{"compound": "thermal ALD of Ru on Ru(10-15) from Ru(N,N'-dimethylacetamidinate)2(CO)₂, followed by HCOOH", "system": "doses: 10 Pa for 2 s then 100 Pa for 10 s, with 5 s purges, Me-amd: N,N'-dimethylacetamidinate", "method": "a mean-field microkinetic model on r²SCAN+rVV10//rev-vdW-DF2 (worse than guessing on published processes)", "remark": "this model missed its lab check; every site acts as a step edge in the model; the precursor already loosens a ligand as it lands; the model has no sink for the precursor's carbon, so any that stays limits growth; self-limited growth", "net Ru gain per ALD cycle at a substrate temperature of 300 °C [atoms/nm²]": 5.0, "net Ru gain per ALD cycle at a substrate temperature of 400 °C [atoms/nm²]": 6.2}
{"compound": "thermal ALD of RuSi on Ru/Si-terminated CsCl-type RuSi(110) from Ru(chd)(CO)3, then SiHCl3, then H2", "system": "doses: 10 Pa for 2 s then 100 Pa for 10 s then 100 Pa for 10 s, with 5 s purges, chd: 1,3-cyclohexadiene", "method": "a mean-field microkinetic model on rev-vdW-DF2 (worse than guessing on published processes)", "remark": "this model missed its lab check; growth from the precursor alone may be false; the model has no sink for the precursor's carbon, so any that stays limits growth; some by-products' volatility is assumed; self-limited growth", "net Ru gain per ALD cycle at a substrate temperature of 400 °C [atoms/nm²]": 1.1, "net Si gain per ALD cycle at a substrate temperature of 400 °C [atoms/nm²]": 1.3}